Calculated properties

crystal & method & remark & result \\
\hline
Sn/Cu(111) (single adatom) & transition-state theory on r2SCAN+rVV10 & this method missed its lab check on barriers; only a scale, as the barrier is under 3 kT & hopping rate per path in the easiest direction at 25 °C 1.9e+11 s⁻¹; hopping rate per path in the easiest direction at 100 °C 2.7e+11 s⁻¹; hopping rate per path in the easiest direction at 250 °C 4.2e+11 s⁻¹; hopping rate per path in the easiest direction at 400 °C 5.2e+11 s⁻¹ \\
single Cr atom adsorbed on Ru(0001) with a monolayer of H in the fcc hollow sites & transition-state theory on RPBE with r2SCAN+rVV10's prefactor & the same calculation in r2SCAN+rVV10 missed its lab check on barriers & hopping rate per path in the easiest direction at 25 °C 2.6e+08 s⁻¹; hopping rate per path in the easiest direction at 100 °C 1.7e+09 s⁻¹; hopping rate per path in the easiest direction at 250 °C 1.4e+10 s⁻¹; hopping rate per path in the easiest direction at 400 °C 4.7e+10 s⁻¹ \\
Al/Ta(110) (single adatom, 3% biaxial compression) & transition-state theory on PBEsol with r2SCAN+rVV10's prefactor & not checked against measurements & hopping rate per path in the easiest direction at 25 °C 4.6e+07 s⁻¹; hopping rate per path in the easiest direction at 100 °C 4.6e+08 s⁻¹; hopping rate per path in the easiest direction at 250 °C 6.5e+09 s⁻¹; hopping rate per path in the easiest direction at 400 °C 2.8e+10 s⁻¹ \\
Re/W(100) (single adatom) & transition-state theory on RPBE with r2SCAN+rVV10's prefactor & the same calculation in r2SCAN+rVV10 missed its lab check on barriers & hopping rate per path in the easiest direction at 25 °C 6.4e-25 s⁻¹; hopping rate per path in the easiest direction at 100 °C 1.5e-17 s⁻¹; hopping rate per path in the easiest direction at 250 °C 3.8e-09 s⁻¹; hopping rate per path in the easiest direction at 400 °C 0.00017 s⁻¹ \\
Ir/Co(0001) (single adatom, 1.5% biaxial compression) & transition-state theory on r2SCAN+rVV10 with RPBE's prefactor & not checked against measurements; only a scale, as the barrier is under 3 kT & hopping rate per path in the easiest direction at 25 °C 3.9e+11 s⁻¹ \\
a single Mn adatom on monolayer 1T-HfSe2 & transition-state theory on HSE06//r2SCAN+rVV10 with r2SCAN+rVV10's prefactor & the same calculation in r2SCAN+rVV10 missed its lab check on barriers; the program warned about an electronic state; may depend on the cell and k-mesh & hopping rate per path in the easiest direction at 25 °C 34000 s⁻¹; hopping rate per path in the easiest direction at 100 °C 1.4e+06 s⁻¹; hopping rate per path in the easiest direction at 250 °C 9.8e+07 s⁻¹; hopping rate per path in the easiest direction at 400 °C 1e+09 s⁻¹ \\
lone Ga adatom on F/Si(111) with every first-layer Si atom bearing one F & transition-state theory on r2SCAN+rVV10 & this method missed its lab check on barriers; may depend on the cell and k-mesh; an idealized termination; only a scale, as the barrier is under 3 kT & hopping rate per path in the easiest direction at 250 °C 1.3e+11 s⁻¹; hopping rate per path in the easiest direction at 400 °C 2.3e+11 s⁻¹ \\
single Ir atom adsorbed on the Au(111) surface at a biaxial tensile strain of 1.5% & transition-state theory on PBEsol with r2SCAN+rVV10's prefactor & not checked against measurements; functionals disagree on its spin & hopping rate per path in the easiest direction at 25 °C 4e+09 s⁻¹; hopping rate per path in the easiest direction at 100 °C 1.5e+10 s⁻¹; hopping rate per path in the easiest direction at 250 °C 6.4e+10 s⁻¹ \\